Computed values

| compound | case | theory | result |
|---|---|---|---|
| gaseous S(OH)⁺ | triplet, cation of: hydroxosulfur | ωB97X-D3(BJ) | S–O separation 1.528 Å |
| gaseous SO2F⁻ | singlet, anion of: fluorodioxosulfur | ωB97X-D3(BJ) | sulfur–oxygen distance (centre to ligand) 1.465 Å; S–F separation 1.739 Å; bond angle ∠(F–S–O) 100 °; angle subtended at S by two O atoms 113 ° |
| gaseous SOCl2⁻ | doublet, anion of: thionyl chloride | ωB97X-D3(BJ) | S–O separation 1.460 Å; sulfur–chlorine distance (centre to ligand) 2.385 Å; angle subtended at S by two Cl atoms 161 °; bond angle ∠(Cl–S–O) 100 ° |
| gaseous SOF2⁻ | doublet, anion of: thionyl fluoride | ωB97X-D3(BJ) | S–O separation 1.470 Å; sulfur–fluorine distance (centre to ligand) 1.848 Å; angle subtended at S by two F atoms 167 °; bond angle ∠(F–S–O) 97 ° |
| gaseous SO2I2 | name: diiododioxosulfur | ωB97X-D3(BJ) | sulfur–oxygen distance (centre to ligand) 1.426 Å; sulfur–iodine distance (centre to ligand) 2.399 Å; angle subtended at S by two I atoms 102 °; bond angle ∠(I–S–O) 108 °; angle subtended at S by two O atoms 122 ° |
| gaseous SOBr⁺ | singlet, cation of: bromooxosulfur | ωB97X-D3(BJ) | S–O separation 1.416 Å; S–Br separation 2.077 Å; bond angle ∠(Br–S–O) 113 ° |